First-principles data

Crystal	System	Method	Remark	Filled H KS level vs. CBM, -1 charge state [eV]
H interstitial in amorphous In-Zn-O (In:Zn = 1:3)	averaged over sites	HISS	a learned potential made the glass; leaves out levels buried in the valence band, so may be too shallow; some of its traps are shallow in r2SCAN, and may ionise in a larger cell	-2.36
H interstitial in amorphous In-Ga-O (In:Ga = 1:5)	mean over 5 sites with 1×In + 1×Ga around each	DFT-HSE06	a learned potential made the glass; probably too shallow; leaves out levels buried in the valence band	-2.77